Calculated properties

With r2SCAN, we obtain for Ge₂Ir in I4/mcm an interband part of Im ε(ω) at a photon energy of 3 eV of 13 and an interband part of Im ε(ω) at a photon energy of 5 eV of 17.

With r²SCAN+rVV10, we obtain for Cs₃NpSc₂Te₆ in C2/m an average Bader volume of Cs of 39.2 Å3, an average Bader volume of Sc of 12.3 Å3, an average Bader volume of Np of 23.9 Å3 and an average Bader volume of Te of 46.9 Å3.

With r2SCAN, we obtain for Na2HgPdF6 in P1 a shortest Pd–F bond length of 1.96 Å, a shortest Hg–F bond length of 2.10 Å and a shortest Na–F bond length of 2.19 Å.

With r2SCAN, we obtain for F₅PtSr in C2/c an absorption cross section per unit volume of a small sphere in water from 400 to 700 nm of 24 μm²/μm³ and an absorption cross section per unit volume of a small sphere in water from 700 to 1350 nm of 4.6 μm²/μm³.

Calculations on Fe₄Ni₃ in P-1 with r2SCAN yield a saturation magnetisation μ_0M_s of 1.97 T and a P(EF) of -60 %.

Calculations on Al₂AuZr₂ in C2/m with r2SCAN yield an elastic constant C46 of 5.7 GPa.

With r2SCAN, we obtain for Al2O3 in Pbcn an energy spacing of the two uppermost valence bands of 0.06 eV.

Calculations on Rh₆VZn₅ in Cmmm with r2SCAN yield an average Bader volume of V of 9.0 Å3, an average Bader volume of Rh of 16.3 Å3 and an average Bader volume of Zn of 10.5 Å3.

With r2SCAN, we obtain for Cl₃NPr₂ in Ibam an energy spacing of the two uppermost valence bands of 0.00 eV.

Calculations on SrLaS2F in P4/nmm with r²SCAN with spin–orbit coupling yield a r2SCAN Eg w/ SOC of 0.66 eV.

As measured, NbS2 (phase not stated) has a bulk modulus of 57 GPa. With r²SCAN+rVV10, we obtain for 2H-NbS2 in P63/mmc a pressure derivative of the band gap of -16.0 meV/GPa, a calculated band-gap deformation potential dE_g/d ln V of 0.59 eV, a calculated rate of change of the minimum vertical gap with the natural logarithm of volume of 0.41 eV, a volume scaling exponent of the magnetic moment of 0.79 and a bulk modulus −V(∂P/∂V) of 36.8 GPa.

Calculations on Ge₄La₂PdRh in Amm2 with r2SCAN yield an elastic constant C11 of 150 GPa, an elastic constant C12 of 68.0 GPa, an elastic constant C13 of 93.7 GPa, an elastic constant C22 of 144 GPa, an elastic constant C23 of 68.9 GPa and an elastic constant C33 of 163 GPa.

With r2SCAN, we obtain for MnP₂SrW in I-4m2 a Sr 4d partial density of states at the Fermi level per eV per Sr atom of 0.33, a W 5d partial density of states at the Fermi level per eV per W atom of 1.26, a Mn 3d partial density of states at the Fermi level per eV per Mn atom of 0.51 and a P 3p partial density of states at the Fermi level per eV per P atom of 0.17.

With r²SCAN shifted to the HSE06 gap, we obtain for CdNa₄Se₆Si₂ in C2 a direct-transition absorption onset at α = 1 × 10⁴ cm⁻¹ of 3.60 eV, a calculated absorption onset energy minus bandgap of 0.41 eV, a direct-transition absorption onset at α = 10 × 10⁴ cm⁻¹ of 3.84 eV, an α at 589 nm (direct transitions only) of 0.00 per μm and a photovoltaic efficiency limit of a 0.5 μm film from direct optical transitions of 0.9 %.

With r²SCAN+rVV10, we obtain for OsHBrCl6 in P1 an effective electron mass in the c direction of 1.4 m_e, a conduction-band effective mass 20° off the ac-plane normal of 17 m_e and an electron effective mass in a direction tilted 20 degrees from the a axis of 39 m_e.

Calculations on AsMnO₅Zn in Pnma with r²SCAN+U yield an a-axis hole mass mh,a of 1.3 m_e, a hole effective mass along the c axis of 1.3 m_e and a mh* along b of 1.5 m_e.